Simulation summary

crystal	case	theory	remark	median log10 gas permeability over 5 cells (mol·m⁻¹·s⁻¹·Pa⁻¹, dilute limit, 200 °C)	median log10 gas permeability over 5 cells (mol·m⁻¹·s⁻¹·Pa⁻¹, dilute limit, 400 °C)	median log10 gas permeability over 5 cells (mol·m⁻¹·s⁻¹·Pa⁻¹, dilute limit, 900 °C)
amorphous SiO2 of ordinary density, built by bond switching	one Cl2 molecule	transition-state theory on r2SCAN on r2SCAN+rVV10 geometries	not checked against measurements; the glass is a bond-switching model; uncertain by an order of magnitude or more; a real film may be far more permeable	-38.0	-31.4	-24.6